r2SCAN+rVV10 predicts that tetragonal Sr8SbAs5 (I-4) has a distance between the nearest strontium and arsenic atoms of 3.12 Å and a distance between the nearest strontium and antimony atoms of 3.26 Å.
DFT-r2SCAN gives YbP5 (P21/m) a shortest P–P bond length of 2.17 Å and a distance between the nearest ytterbium and phosphorus atoms of 2.91 Å.